First-principles data

Task: estimate the hybrid DFT (HSE06) result for the (010) surface of Mg3Ta2O8 (C2/c) (ending in 2 Mg over 2 O, from the bulk band edges).
Answer: conduction band minimum below the vacuum level 1.71 eV

Task: estimate the DFT (r2SCAN) result for the (010) surface plane of Ga₂SnO₄ (Ama2) (terminated by 2 Ga, with 3 O beneath, from the bulk band edges).
Answer: conduction band minimum below the vacuum level 2.92 eV

Q: What does DFT (r2SCAN) give for the (110) surface plane of La₁₁Y₅O₂₄ (C2) (LaO₂-terminated, with La₃O₄ beneath, from the bulk band edges)?
A: The conduction band minimum below the vacuum level is 0.59 eV.

Task: estimate the DFT (r2SCAN) result for the (001) surface plane of La₅Ir₂O₁₂ (C2/m) (terminated by half a plane of Ir, with 2 O beneath, from the bulk band edges).
Answer: conduction band minimum below the vacuum level 4.99 eV

Task: estimate the DFT (r2SCAN) result for the (112) surface plane of CaAgPO₄ (Cmcm) (O-terminated, with O beneath, from the bulk band edges).
Answer: conduction band minimum below the vacuum level 3.19 eV

Task: estimate the r2SCAN+rVV10 result for the (110) surface of C6H2Cl4InN2S4 (Cmcm) (ending in Cl (out of N2H2Cl) over 2 Cl (out of S2Cl2), In, 2 S (out of S2Cl2), N2H2 (out of N2H2Cl) and C4Cl, from the bulk band edges).
Answer: conduction band minimum below the vacuum level 6.28 eV

Task: estimate the DFT (r2SCAN) result for the (010) surface plane of Ba₅Ir₂O₁₀ (C222₁) (terminated by Ba (out of Ba₃Ir₂), with O, 4 O, Ba₂Ir₂ (out of Ba₃Ir₂) and 2 O beneath, from the bulk band edges).
Answer: conduction band minimum below the vacuum level 2.50 eV

Q: What does r2SCAN+U give for the (103) surface plane of BaLuCuFeO₅ (P4mm) (terminated by half a plane of O, with Ba, O and Fe beneath, from the bulk band edges)?
A: The conduction band minimum below the vacuum level is 4.35 eV.

Q: What does r2SCAN+rVV10 give for the (001) surface plane of Pd(AsF₆)₂ (P1̄) (F-terminated, with F, F and As beneath, from the bulk band edges)?
A: The conduction band minimum below the vacuum level is 7.51 eV.

Q: What does DFT (r2SCAN) give for the (100) surface plane of orthorhombic calcium zirconate (Pnma) (terminated by 2 O, with CaO beneath, from the bulk band edges)?
A: The conduction band minimum below the vacuum level is 2.15 eV.

Q: What does hybrid DFT (HSE06) give for the (100) surface of AgP2 (P21/c) (ending in Ag over P, from the bulk band edges)?
A: The conduction band minimum below the vacuum level is 2.81 eV.

Q: What does DFT (r2SCAN) give for the (001) surface of Ba2GdNbO6 (I4/m) (ending in O over 2 Ba, from the bulk band edges)?
A: The conduction band minimum below the vacuum level is 0.62 eV.